With PBEsol on r2SCAN geometries, we obtain for a recoiling Hf atom in hafnium oxide HfO$_{2}$ (m-phase baddeleyite, axes a < b < c, monoclinic angle 99°, bound to 7 O, 192-atom cell, 0 K, struck atom sent about 3° off [$\bar{1}$00], 46° away from pointing at a bonded neighbour, impact parameter 0.9 Å relative to the O atom 3.4 Å in front, one simulation at a recoil energy of 46.9 eV) (remark: not checked against measurements) a stored energy E$_{stored}$ of the displacement damage after structural relaxation of 11.32 eV.
Calculations on a single NO molecule on a pristine freestanding hexagonal SiO$_{2}$ bilayer (at the saddle point for passage through the sheet) with r2SCAN+rVV10 yield an average in-plane outward relaxation of the nearest O atoms away from the guest of 0.05 Å and an average in-plane outward relaxation of the nearest Si atoms away from the guest of 0.02 Å.